formula, space group, system, functional, remark, result
Co(cyclo[CCHCHCHCH]) adsorbed at the (0001) face of Co, -, -, r²SCAN+rVV10//rev-vdW-DF2, the same calculation in rev-vdW-DF2 missed its lab check, "formation energy (reference species: Co(s), CH4(g), H2(g)) 6.61 eV"
Ru substituting for Al at the Σ3 (112)[1-10] symmetric tilt grain boundary in CsCl-type NiAl, -, GB solute coverage = 4.98 atoms nm⁻², r²SCAN + Landauer transport, "this method missed its lab check on pure metals' clean boundaries; a lower, rearranged form isn't counted; the solute changed the boundary's structure; may not be converged", additional specific resistance due to the solute 0.732 fΩ m²; areal resistance 1.02 fΩ m²; average electron reflection coefficient 51.7 %; Landauer conductance per unit area 0.5056 ×10¹⁵ S/m²
amorphous HfO2 film surface with an areal OH density of 6.7/nm², -, "reaction O-H* + IMe → O* and (IMe·H)* (IMe = 1,3-dimethylimidazol-2-ylidene), supercell area of 1.19 nm²", r²SCAN+rVV10, not checked against measurements; one patch of a glass that a learned potential made, "reaction energy from the separated reactants to the adsorbed products, with the surface annealed -1.51 eV"
Al3Zr intermetallic, I4/mmm, "random substitution of zirconium by aluminum, D0₂₃-type, 12.0 in every 100 lattice sites, corresponding to 48% of the zirconium sites, no phonons, directionally averaged", PBEsol + Kubo-Greenwood, not checked against measurements, residual resistivity ρ_0 75.9 micro-ohm cm; residual electrical resistivity normalized by defect concentration 6.3 μΩ cm per % of sites
aqueous cleavage of the Si-N bond of Si(NH2)2F-NHSiH3 (a cluster model of silicon nitride) by water (helped by NH4⁺), -, "3 added explicit waters, c(etchant) = 1 mol/L, along the associative path", ωB97M-V/C-PCM//B3LYP-D4, this method missed its lab check, "relative Gibbs energy of adduct IM6 at 25 °C (separated reactants = 0) -41.4 kJ/mol; Gibbs energy of the seventh transition state relative to the separated reactants (Si-N breaks, 25 °C) -16.8 kJ/mol; relative Gibbs energy of the post-reaction complex (25 °C, separated reactants as zero) -58.3 kJ/mol"
third transition state in the aqueous cleavage of the Si-O bond of Si(OSiH3)2F-OSiH3 (a cluster model of SiO2) by water (helped by ethylenediamine), -, "3 further explicit waters, etchant at 1 mol/L, associative path; at this point: Si-O breaks", ωB97M-V/SMD//B3LYP-D4, -, Si-O WBO (bond to leaving group) 0.20; IAO-derived charge of the silicon center 1.89 e; IAO partial charge of the leaving oxygen atom -1.03 e
Mo, Im-3m, "under a constant hydrostatic pressure of 8 GPa, in shear on (112) along [-1-11], other stresses relaxed, stress and strain counted from the hydrostatic state", r2SCAN, -, frequency of the softest non-translational phonon mode in a small supercell under 17.5% shear strain (negative values denote imaginary modes) 2.64 THz
melt-quenched amorphous InGaZnO4 (quench rate 270 K/ps), -, "Ga atom (with a share of the trapped electrons; neighbours O at 1.89, 1.90, 1.95 and 2.19 Å; nearest metal Zn at 2.60 Å; 3.64 Å from the defect) at an O vacancy holding one H (charge -1; as H on metal; the missing O was bonded to 2 In and 2 Zn; nearest metals Zn at 1.8 Å, In at 2.1 Å, Zn at 2.1 Å, In at 2.4 Å and Ga at 3.3 Å)", LAK ΔSCF on r²SCAN geometries, "not checked against measurements; a learned potential made the glass; it may ionize in a larger cell; metals trap two of the electrons, and in HSE06 such forms are almost never as stable as charge +1; without the cell's charged background, about 0.2 eV higher per unit of positive charge", ΔBE(Ga 2p) relative to the Ga mean in the defect-free film -0.68 eV
H2F3⁻-mediated Si–N bond breaking in the SiF3-NHSiH3 cluster model of silicon nitride in water, -, "3 added explicit waters, c(etchant) = 1 mol/L, along the associative path", ωB97M-V/C-PCM//B3LYP-D4, this method missed its lab check; the change with temperature is unreliable; ωB97M-V's Si-N barriers are far below those from measured etch rates, log10 of the reaction rate per bond in 1/s from the Eyring equation at 80 °C with 1 M etchant 5.9
wurtzite CdS, P63mc, point defect Ag_{Cd}, r²SCAN+rVV10, -, Bader charge of the Ag atom in charge state -1 0.41 e
"polar orthorhombic (Pca21) HfO2 with Al on 6.25% of the cation sites and compensating vacancies on 1.56% of the O sites, with the dopants filling adjacent cation planes in turn, normal to the polar phase's c axis", -, "stress-free, Hf30Al2O63 cell, single domain, axis 1 the long one and 3 along the polarization as counted from fluorite", PBEsol, not checked against measurements, elastic tensor component C44 79 GPa; elastic tensor component C55 75 GPa; elastic tensor component C66 119 GPa
clean W(110), -, "reaction [C2H3O2]* + HfCp2Cl2 → Cl* + [C2H3O2]Hf(C5H5)2Cl* (HfCp2Cl2 = dichlorobis(cyclopentadienyl)hafnium) at a full inhibitor layer of acetic acid (bound by AcOH → C2H3O2* + ½ H2; 7.4 per nm²), 1.48 nm² slab cell, gas phase at 10 Pa", transition-state theory on optB88-vdW//r²SCAN+rVV10, "not checked against measurements; from a constrained structure, not a true saddle; with estimated vibrations", Arrhenius activation energy for reaction from the adsorbed state (250 °C) 5.43 eV; log10 of the rate constant from the adsorbed state in s⁻¹ at 250 °C -40.3; log10 of the reactive sticking probability at 250 °C -52.7
isolated neutral Si–Cr atom pair, -, for the lowest-energy unrestricted determinant found, scalar-relativistic MP2, "less sure, as one determinant describes the pair poorly; unlike r2SCAN's", twice the total spin projection (2S_z) at 0.7 Å 2
Σ13 (111) twist grain boundary in diamond-cubic Si, -, -, r2SCAN, -, "largest cavity radius, center to nearest nucleus 2.54 angstrom"
"scandium-doped Hf0.5Zr0.5O2 in the polar Pca2_1 phase, Sc on 6.25% of cation sites with compensating V_O on 1.56% of O sites", -, "in-plane lattice fixed to the polar phase's (001) plane at -1% biaxial strain, most stable orientation of this phase, one Hf15Zr15Sc2O63 special quasirandom structure", LDA, not checked against measurements, "energy difference from the polar Pca2_1 film, E − E_film(Pca2_1) 0.0 meV per formula unit"
bare TiN(100), -, "O atom (bonded to S) of intact adsorbed MeSO3H, coverage 0.86 per nm²", RPBE ΔSCF on r²SCAN+rVV10 geometries, "its lab check passed, but had no case like this; at best metastable, as a reacted form is lower; the hole is probably overscreened in this small cell; a charge-transfer final state, so the main line may lie higher", binding energy E_b of the oxygen 1s level with respect to the Fermi energy after calibration to one experimental line 533.81 eV